DFT results

| Compound | Space group | System | Functional | Remark | Result |
|---|---|---|---|---|---|
| CuCo5 | Cmmm, No. 65 | biaxially strained by +1.5% in the (100) plane | HSE06 | - | net spin moment 1.61 μB/atom |
| β-trilithium tantalate | - | - | r2SCAN | doubtful | directionally averaged hole effective mass (harmonic mean) 1.872 m₀ |
| Co5Cu3 | R-3m, No. 166 | - | r2SCAN | - | N(E) within ~0.2 eV of E_F 0.701 states/eV per atom; spin polarization near the Fermi level -58.92 %; highest spin magnetic moment among all atomic sites 1.905 Bohr magnetons |
| hexagonal Ni2In | P6_3/mmc, No. 194 | - | HSE06 | - | N(E) within ~0.2 eV of E_F 0.405 states/eV per atom |
| Nb4Se3S5 | Cm, No. 8 | ordered Cm structure with 50% unlike-atom pairs | r²SCAN+D3(BJ) | - | N(E) within ~0.4 eV of E_F 0.521 states/eV per atom; energy measured from that of the Cm ordering with an unlike-pair fraction of 58% 1.420 meV per atom |
| MgGa2SiN4 | Pmm2 | - | PBEsol | - | Θ_D (elastic) 679.3 K |
| RhTeBr | C2/m | - | DSH | - | calculated band gap E_g 1.57 eV |
| PtCo2PdNi4 | P-4m2, No. 115 | - | PBEsol | - | average volume per atom 11.6 Å3/atom |
| Ba4PbSeI2 | P2/m | -4.5% biaxial strain in the (001) plane, other dimensions held | r2SCAN | - | strain energy per atom 32.77 meV per atom; average in-plane normal stress (+ tensile, − compressive) -2.631 GPa |
| LaYO3 | R-3 | -1.5% biaxial strain in the (11-20) plane | r2SCAN | - | strain energy per atom 3.979 meV per atom; average in-plane normal stress (+ tensile, − compressive) -2.687 GPa |
| CH2Br2 | C2/c, No. 15 | - | LDA | - | average volume per atom 16.1 Å3/atom |
| MgZn3Se2Te2 | P3m1 | - | HSE06 | - | calculated direct gap E_g,dir 1.698 eV |
| Ga4NPAs2 | Pmm2, No. 25 | - | PBEsol | - | ΔE relative to the P-4m2 configuration -5.631 meV per atom |
| IrCu | Pm-3m | - | HSE06 | doubtful: it includes the strain energy of another functional's geometry | E_f 0.34 eV atom⁻¹ |
| Co2NiAl | P4/mmm | - | HSEsol | - | net spin moment 0.83 μB/atom |
| LuZrSi2 | Amm2 | - | PBEsol | - | bulk modulus B_0 126 GPa |